First-principles data

With r2SCAN, we obtain for La₂PdCuZn₄ (Amm2) an ε1 at 633 nm of -2.4 and a dielectric loss factor ε″ at 633 nm wavelength of 26.
Calculations on Pd₄Cu₃Sb₂ (C2/m) with r2SCAN yield an ε1 at 633 nm of -4.1 and a dielectric loss factor ε″ at 633 nm wavelength of 12.
With r2SCAN, we obtain for Cs₂PbF₅ (Immm) an ε1 at 633 nm of 2.0 and a dielectric loss factor ε″ at 633 nm wavelength of 0.03.
Calculations on CaPdAg3 (P21/m) with r2SCAN yield an ε1 at 633 nm of -8.7 and a dielectric loss factor ε″ at 633 nm wavelength of 7.3.
Calculations on ZrAsSe (Immm) with r2SCAN yield an ε1 at 633 nm of 7.6 and a dielectric loss factor ε″ at 633 nm wavelength of 15.
With r2SCAN, we obtain for MgPtSi (Pnma) an ε1 at 633 nm of -9.0 and a dielectric loss factor ε″ at 633 nm wavelength of 16.
Calculations on Ta₄AlC₂ (Cmcm) with r2SCAN yield an ε1 at 633 nm of 4.8 and a dielectric loss factor ε″ at 633 nm wavelength of 23.
With r2SCAN, we obtain for Au₃In (I4/mmm) an ε1 at 633 nm of -18 and a dielectric loss factor ε″ at 633 nm wavelength of 13.
With r2SCAN, we obtain for La₂Cu₂In (Cmmm) an ε1 at 633 nm of -2.6 and a dielectric loss factor ε″ at 633 nm wavelength of 15.
Calculations on La₃GeSe₂ (Immm) with r2SCAN+rVV10 yield an ε1 at 633 nm of 4.8 and a dielectric loss factor ε″ at 633 nm wavelength of 6.6.
With r2SCAN, we obtain for ZrIrPdZn (I4̄m2) an ε1 at 633 nm of 5.8 and a dielectric loss factor ε″ at 633 nm wavelength of 22.
Calculations on Ba₂Zn₇Ga (P4̄m2) with r2SCAN yield an ε1 at 633 nm of -12 and a dielectric loss factor ε″ at 633 nm wavelength of 21.
With r2SCAN, we obtain for HfTiCAs (P3̄m1) an ε1 at 633 nm of 8.1 and a dielectric loss factor ε″ at 633 nm wavelength of 15.
With r2SCAN, we obtain for MnNiPtIn (F4̄3m) an ε1 at 633 nm of -0.85 and a dielectric loss factor ε″ at 633 nm wavelength of 11.
With r2SCAN, we obtain for MnPtAl (P63/mmc) an ε1 at 633 nm of -4.4 and a dielectric loss factor ε″ at 633 nm wavelength of 18.
Calculations on MgPd₃Sb (P2/m) with r2SCAN yield an ε1 at 633 nm of -5.4 and a dielectric loss factor ε″ at 633 nm wavelength of 18.
With r2SCAN, we obtain for AgInGa (Pmmm) an ε1 at 633 nm of -17 and a dielectric loss factor ε″ at 633 nm wavelength of 29.
Calculations on CaRh3P2 (C2/m) with r2SCAN yield an ε1 at 633 nm of 0.92 and a dielectric loss factor ε″ at 633 nm wavelength of 22.
With r2SCAN, we obtain for BaCaGa₃ (Cmcm) an ε1 at 633 nm of -0.84 and a dielectric loss factor ε″ at 633 nm wavelength of 15.
Calculations on Mg₂RuZn₆ (C2/m) with r2SCAN yield an ε1 at 633 nm of -4.8 and a dielectric loss factor ε″ at 633 nm wavelength of 26.
Calculations on Y₂PdAu (Amm2) with r2SCAN yield an ε1 at 633 nm of -4.6 and a dielectric loss factor ε″ at 633 nm wavelength of 11.
Calculations on Ca₃Pt₂Sn₇ (Cmmm) with r2SCAN yield an ε1 at 633 nm of -5.9 and a dielectric loss factor ε″ at 633 nm wavelength of 18.
Calculations on MgSc₄Se₅ (I4/m) with r2SCAN yield an ε1 at 633 nm of -2.4 and a dielectric loss factor ε″ at 633 nm wavelength of 2.2.
Calculations on Th₄Si₂AsSe (I4/mmm) with r2SCAN+rVV10 yield an ε1 at 633 nm of 5.6 and a dielectric loss factor ε″ at 633 nm wavelength of 12.